Ta<sub>0.64</sub>Y<sub>0.31</sub>Ti<sub>0.05</sub>O<sub>2.165</sub> glass by r²SCAN+rVV10 (remark: a learned potential made the glass) => density 6.885 g/cm³, Young's modulus 91.296 GPa, mean coordination of the cations 5.963, mean bond length 2.084 Å, formation energy -3.295 eV/atom
glassy Co<sub>0.38</sub>Ni<sub>0.32</sub>B<sub>0.3</sub> by DFT (r2SCAN) (remark: a learned potential made the glass) => density 8.05 g/cm³